Ni3Pd3Cd2 [P-3m1], (2,2) superlattice by PBEsol -> net magnetization 0.23 μB per atom
Ti4CrMoCo2 [Pmma], 2 + 2 superlattice by PBEsol -> net magnetization 0.07 μB per atom
MnFe3Co3Pt [Pm], (2,2) superlattice by PBEsol -> net magnetization 2.04 μB per atom
AmI3 [P63/m] by BLYP+U+SOC -> net magnetization 1.37 μB per atom
TaMnO2F4 [P4/mmm], 2 + 2 superlattice by PBEsol (remark: not the ground state) -> net magnetization 0.46 μB per atom
Co4CuAg [P4/mmm], (1,1) superlattice by r2SCAN -> net magnetization 1.18 μB per atom
GdScCu4 [Pmna], (2,2) superlattice by PBEsol -> net magnetization 1.21 μB per atom
Cr2TiSe4 [C2/m] by PBEsol -> net magnetization 0.91 μB per atom
FeReAu2Ga4 [P2/m], 2 + 2 superlattice by r2SCAN -> net magnetization 0.30 μB per atom
CrMnAs2 [Pmn21] by optB86b-vdW -> net magnetization 0.74 μB per atom
Sr2FeCuO4 [Amm2], 1 + 1 superlattice by r2SCAN+rVV10 -> net magnetization 0.54 μB per atom
CoNiFeCu [Pmm2], 1 + 1 superlattice by r2SCAN -> net magnetization 1.32 μB per atom
AuNiO2 [R-3m] by PBEsol -> net magnetization 0.21 μB per atom
CoPt2NiAl4 [Pmmm] by HSE06 -> net magnetization 0.21 μB per atom
Ni4CuAu [P-3m1], 1 + 1 superlattice by r2SCAN -> net magnetization 0.47 μB per atom
TiNbCo4 [F-43m], (1,1) superlattice by WC -> net magnetization 0.23 μB per atom
Ti2Co3Ir3 [R-3m], (2,2) superlattice by r2SCAN -> net magnetization 0.59 μB per atom
BaSrCuO3 [Pmmm], (1,1) superlattice by PBEsol (remark: doubtful) -> net magnetization 0.03 μB per atom
Mg2RuIrZn2 [Cm], (2,2) superlattice by r2SCAN -> net magnetization 0.12 μB per atom
Ti4GaCuZn6 [P2/m], (1,1) superlattice by PBEsol -> net magnetization 0.34 μB per atom
Cr4CoRh [Pmma], (2,2) superlattice by r2SCAN (remark: doubtful: the cells may be in different spin or electronic states, so their differences needn't come from the stated change) -> net magnetization 0.23 μB per atom
FeCl2, isolated sheet, bilayer, one layer rotated by 180°, Cl directly above Cl by rev-vdW-DF2 -> net magnetization 1.33 μB per atom
CsGdSe2 [R-3m] by r2SCAN -> net magnetization 1.75 μB per atom
MoNi3 [P4/mmm] by r2SCAN (remark: doubtful) -> net magnetization 0.38 μB per atom